Calculated properties

crystal  system  method  remark  common logarithm of the forward reaction rate coefficient (per second, from the adsorbed state) at 250 °C
amorphous SiO2 film surface with an areal OH density of 4.1/nm²  reaction O-[C4H12NSi]* + Hf(MeCp)2Me(OMe) → O-Hf(MeCp)2(OMe)* + [C4H12NSi]Me (Hf(MeCp)2Me(OMe) = methoxo(methyl)bis(methylcyclopentadienyl)hafnium) at a full inhibitor layer of bis(dimethylamino)dimethylsilane (bound by SiMe2(NMe2)2 + H* → SiC4H12N* + C2H7N; 2.1 per nm²), less one molecule per cell,, 1.45 nm² cell, gas at 10 Pa  transition-state theory on optB88-vdW//r2SCAN+rVV10  not checked against measurements; a higher saddle may lie on the way; from a constrained structure, not a true saddle; one patch of a glass that a learned potential made; the reference layer relaxed to a lower form; the slab has a lower form; with estimated vibrations  -18.0